HSE06 + Boltzmann transport with a constant mean free path gives Ba5Sn3 (I4/mcm) (r2SCAN structure) (remark: the same calculation in r2SCAN missed its lab check; its Fermi surface is small, so slight doping could change this greatly; so anisotropic that a polycrystal's value can lie far from the mean) an ordinary weak-field Hall coefficient at 295 K (negative if electron-like) (field along a) of -202 ×10⁻¹⁰ m³/C, an ordinary weak-field Hall coefficient at 295 K (negative if electron-like) (field along c) of 401 ×10⁻¹⁰ m³/C and an ordinary weak-field Hall coefficient at 295 K (negative if electron-like) (averaged over directions) of -0.914 ×10⁻¹⁰ m³/C.
HSE06 (relaxed in HSE06) gives interstitial O in amorphous Ga-Zn oxide (Ga:Zn = 5:1) (at a site where it rests at charge 0 as a peroxide ion, with O bonded to Ga at 1.93 Å, Ga at 1.95 Å, and O bonded to Ga at 2.02 Å, Ga at 2.04 Å) (remark: a learned potential made the glass; not checked against measurements, and a related check on crystals missed; one site in one model; includes a lasting rearrangement of the glass) a transition level below conduction band (0/-1) of 1.49 eV, a transition level below conduction band (-1/-2) of 2.06 eV, a transition level above valence band (0/-2) of 1.59 eV, a transition level above valence band (0/-1) of 1.88 eV and a transition level above valence band (-1/-2) of 1.31 eV.
optB88-vdW//rev-vdW-DF2 predicts that COOH adsorbed on Rh(111) with a precoverage of 6.0 CO nm⁻² (1.01 nm² cell) (remark: the same calculation in rev-vdW-DF2 missed its lab check on clean surfaces) has a formation energy (against H2O(g), CH4(g) and H2(g)) of 0.98 eV and a change in adsorption energy from the clean surface (positive if weaker) of -0.11 eV.
HSE06 on r²SCAN geometries gives an H atom (of a hydroxyl; nearest O at 0.979 and 1.97 Å; its O has In at 2.13 Å (which has 5 O), In at 2.19 Å (6 O)) at interstitial H (charge +1; as a hydroxyl; nearest metals Zn at 2.3 Å, In at 2.5 Å, In at 2.6 Å, Ga at 2.8 Å and Zn at 3.0 Å) in amorphous InGaZnO4 (remark: such values missed their lab check, which had only other elements; a learned potential made the glass) a quadrupole coupling C_Q of ²H of 0.253 MHz and a field-gradient asymmetry η of 0.09.
PBEsol ΔSCF on r²SCAN+rVV10 geometries gives a Ta atom (in C8H24N4Ta; bonded to 4 N, and to N of the surface) of the adsorbed product of the step N-H* + Ta(NMe2)5 → N-Ta(NMe2)4* + HNMe2 on (0001)-oriented β-Si3N4 with surface concentrations of 6.0 × 10¹⁴ NH2/cm² and 6.0 × 10¹⁴ NH/cm² (coverage 0.67 per nm²) (remark: its lab check passed, but had no case like this; its calibration, in a metal, may not carry over; the product may have lower forms; less sure for a transition metal in a compound) a core-level Ta 4f7/2 binding energy (from the vacuum level of the adsorbate-free surface, calibrated to one measured line) of 28.06 eV.
HSE06-D3(BJ)//r²SCAN+rVV10 with a CCSD(T) cluster correction gives the etch step (*Ge)2(*SiH)GeH + NF2(g) → (*Ge)2(*SiH)Ge• + NHF2(g) (NF2• taking H) on (100)-oriented Si0.5Ge0.5 with a 2×1 surface whose dimer atoms each carry one H (1.22 nm² cell) (remark: this method missed its lab check on barriers; one random arrangement of the alloy; semilocal DFT tends to lower or remove radicals' barriers) an activation barrier (from the adsorbed state) of 0.56 eV, a transition-state energy (relative to the separated reactants) of 0.45 eV, a reverse barrier (from the adsorbed products) of 0.81 eV and an overall barrier (largest rise from any state to a later one, desorption included) of 0.56 eV.
HSE06 on r²SCAN geometries predicts that In2O3:Ge (Ia-3, 6.25% of In sites, [Ge] = 1.9×10²¹ cm⁻³) (periodic array of neutral dopants, site beside 6 O, at the undoped r2SCAN lattice, site symmetry -3, no spin-orbit coupling) (remark: not checked against measurements) has a calculated band gap of the undoped host of 2.587 eV.
HSE06-D3(BJ)//r²SCAN+rVV10 predicts that a neutral C atom on P's site in GaP(001) 2×2 surface under H coverage (one H on each dimer, 1.18 nm² cell) (remark: r2SCAN+rVV10 missed its lab check) has a segregation energy from the ninth atomic layer to the top atomic layer (a covered site) (negative if favourable) of -0.94 eV, a segregation energy from the ninth atomic layer to the top atomic layer (a threefold site next to one anion) (negative if favourable) of -0.43 eV, a segregation energy from the ninth atomic layer to the third atomic layer (negative if favourable) of -0.40 eV, a segregation energy from the ninth atomic layer to the fifth atomic layer (negative if favourable) of -0.03 eV and a segregation energy from the ninth atomic layer to the seventh atomic layer (negative if favourable) of -0.09 eV.
r²SCAN+rVV10 predicts that the etch step (*O)3HfF + HCl(g) → (*O)2HfClF···*OH (HCl adding across the Hf-O back bond; Hf in place of the reacting Si atom) on α-cristobalite SiO2(101) surface with 4.9 single silanols/nm² (1.63 nm² cell) (remark: this method missed its lab check on barriers; a lower adsorbed state, with the proton already passed, may exist) has an activation barrier (from the adsorbed state) of 0.23 eV.
PBE0-D3(BJ) predicts that gaseous BHBr2 has a dipole moment of 0.33 D, a HOMO energy of -8.51 eV, a calculated HOMO-LUMO gap of 6.48 eV, a zero-point energy of 36.2 kJ/mol and a standard entropy at 298 K of 291 J/(mol K).
r²SCAN+rVV10 gives Ir-doped Ta(110) with 0.25 ML Ir substituted in the surface layer (remark: the added element's arrangement is assumed) a d-band centre of top-layer Ir relative to the Fermi level of -2.01 eV and a d-band centre of top-layer Ta relative to the Fermi level of 1.05 eV.
r²SCAN ΔSCF on r²SCAN+rVV10 geometries gives a surface Ti atom (bonded to 7 Si, and to C of the adsorbate; level with the adsorbate-free surface's top heavy atom) beside intact adsorbed SiMe3(NHSiMe3) on bare C54-TiSi2(001) (coverage 0.64 per nm²) (remark: its lab check passed, but had no case like this; the thin slab distorts; the surface is metastable, as it has a lower form; its calibration, in a metal, may not carry over; a bond of the surface opens) a core-level Ti 2p3/2 binding energy (from the Fermi level, calibrated to one measured line) of 453.92 eV.